{"formula": "Pd4Au3Al", "sg": "#139", "xc": "r2SCAN+SOC", "average volume per atom [Å³ per atom]": 15.6}
{"formula": "fluorite-type PtSn2", "case": "(110) biaxial strain, ε_∥ = +2.4%, ε_⊥ = 0", "xc": "PBEsol", "near-Fermi-level density of states (DOS, window half-width ≈ 0.2 eV) [states/eV per atom]": 0.376, "mean magnitude of the group velocity on the Fermi surface [10⁵ m/s]": 8.630, "E_strain [meV atom⁻¹]": 18.11, "direction-averaged in-plane stress σ_ip (positive for tension) [GPa]": 5.093}
{"formula": "PbCd2S3", "sg": "#44", "case": "uniaxial [001] strain of +3%", "xc": "MGGAC", "computed band gap E_g [eV]": 2.10}
{"formula": "Cu2FeSiSe4", "sg": "Fmm2", "xc": "LDA", "net spin moment [μB/atom]": 0.00}
{"formula": "CoGa2Se4", "sg": "I-42m", "xc": "PBEsol0", "net spin moment [μB/atom]": 0.00}
{"formula": "manganese aluminum germanide", "sg": "#107", "case": "constrained to the MnAlSi lattice", "xc": "LDA", "computed lowest direct bandgap [eV]": 0.682}
{"formula": "Ba4MgTe5", "sg": "R-3m", "xc": "mBEEF", "electron effective mass m* [m0]": 0.44}
{"formula": "Si7C", "sg": "I-42m", "xc": "GLLB-SC", "computed lowest direct bandgap [eV]": 0.797}
{"formula": "YAlF6", "sg": "#225", "xc": "MS-B86bl", "average volume per atom [Å³ per atom]": 16.2}
{"formula": "CaHfN2", "sg": "#129", "xc": "DSH", "computed band gap E_g [eV]": 3.20}
{"formula": "calcium nitride bromide", "sg": "#166", "xc": "HSE06+BSE", "binding energy of the first direct exciton [eV]": 0.596, "lowest bright exciton energy [eV]": 3.023, "real part of the complex refractive index at 589 nm with excitonic effects": 2.332}
{"formula": "RbBe2F5", "sg": "#5", "case": "[001], [010] shear strain component = +6.75%", "xc": "PBEsol+D3(BJ)", "computed band gap E_g [eV]": 7.39}